NbTaMgO6 (100) surface in P-42_1m, tetragonal, t_film = 9.5 Å
functional: PBE
CBM depth below vacuum: 4.93 eV

aluminum tribromide in C2/m, monoclinic, nanosheet, 1-layer
functional: r²SCAN+rVV10
CBM depth below vacuum: 2.71 eV